Calculated properties

mono-Br-terminated Si(100)-(2×1) (one Br bonded to each dimer atom), etch step (*Si)2SiBr2 + HBr(g) → (*Si)SiBr3 + *SiH (HBr breaking the Si-Si back bond; once the site has reacted with 1 HBr), surface area of 1.18 nm² per cell
functional: r²SCAN+rVV10
remark: includes the strain of a crowded layer
r(Si–Br) for the newly formed bond, product: 2.21 Å
r(Si–H) for the newly formed bond, product: 1.48 Å

amorphous SiO$_2$ with an OH coverage of 4.1 nm⁻², etch step (*O)3Si(OH) + HBr(g) → (*O)3SiBr + H2O(g) (HBr replacing OH), Si site with initial Si–O bond lengths of 1.59, 1.61, 1.64 and 1.65 Å, cell area 1.45 nm²
functional: r²SCAN+rVV10
remark: one patch of a glass that a learned potential made; one site of one small amorphous model; the surface is metastable, as it has a lower form
r(Si–Br) for the newly formed bond, product: 2.18 Å